Computed values

1. NiBi2SnO6 (R3), neutral Bi vacancy (site 2 of 2), 30-atom cell: PBEsol (remark: doubtful) total magnetic moment per cell 2.997 Bohr magnetons
2. TaVNb2S8 (tantalum vanadium niobium sulfide), 2D sheet: PBEsol (remark: doubtful: it includes the strain energy of another functional's geometry) ΔE_mix vs. isostructural 2D TaNbS4 and 2D VNbS4 0.620 meV atom⁻¹
3. monoclinic SiC(100) slab (C2/m), 14.9 Å slab: HSE06 computed minimum direct energy gap 1.681 eV [measured: bulk SiC (3C, F-43m): smallest direct gap = 6.0 eV (298 K)]
4. trigonal Ti2TaN3 (titanium tantalum nitride) (P-3m1), neutral tantalum-site vacancy, supercell size: 48 atoms, reference: pure elements: SevenNet-0 (machine-learned potential) formation energy 1.0 eV
5. HfTiN2 (P-6m2): PBEsol mean density of states in a window of roughly ±0.2 eV centred on EF 0.272 states/eV per atom, ⟨vF⟩ 4.994 10⁵ m/s
6. monoclinic Na4AgCl5 (sodium silver chloride) (C2/m): r²SCAN+D4 computed widest gap in the density of states around EF 3.333 eV, computed HOMO-LUMO gap 3.333 eV
7. In2GaAs3 (indium gallium arsenide), (11-20) thin film, slab thickness ca. 11 Å, Miller indices {110} referred to the underlying cubic lattice: HSE06@PBE electron affinity (EA) 4.1 eV
8. ZB GaAs(110) slab, 16.3 Å slab: PBE valence band maximum below the vacuum level 4.9 eV [measured: ionisation energy = 5.56 eV (single crystal, (110) face, cleaved surface, photoelectric yield)]
9. tetragonal InGaAl2N4 (indium gallium aluminum nitride) (I-4), neutral gallium on the indium site, supercell size: 32 atoms: PBE mean outward relaxation of the nearest neighbours around the defect -0.137 Å, maximum atomic displacement in the host lattice 0.139 Å
10. InAlS3 (R32): PBE+D3 effective mass of electrons 0.14 m_0
11. tetragonal NbWMoSi6 (niobium tungsten molybdenum silicide) (I4mm), neutral niobium-site vacancy, supercell size: 36 atoms: PBE mean outward relaxation of the nearest neighbours around the defect -0.047 Å, maximum atomic displacement in the host lattice 0.077 Å
12. monoclinic HfZrO4 (hafnium zirconium oxide) (P21), nitrogen-for-oxygen substitution (site 2 of 4), 6.25% N-doped: PW91 total magnetic moment per cell 1 Bohr magnetons, largest single-site spin moment (m_max) 0.657 Bohr magnetons
13. LiGaSe2 (lithium gallium selenide), (11-20) thin film, thickness ≈ 8 Å, indices referred to the ordered cell: HSE06 electron affinity (EA) 4.1 eV
14. defect chalcopyrite HgIn2Te4 (I-4), neutral In vacancy (site 1 of 2), 35-atom cell, from the pure elements: PET-OMat-S+D3(BJ) (machine-learned potential) formation energy 2.4 eV
15. trigonal InGa2SbAs2 (P3m1), cadmium-for-gallium substitution (next to 1 As and 3 Sb), 12.5% Cd-doped: LDA mean density of states in a window of roughly ±0.4 eV centred on EF 0.122 states/eV per atom
16. trigonal SrAl2Si2 (strontium aluminum silicide) (P-3m1), (11-20) surface, 4.2 Å slab: PBE valence band maximum below the vacuum level 4.1 eV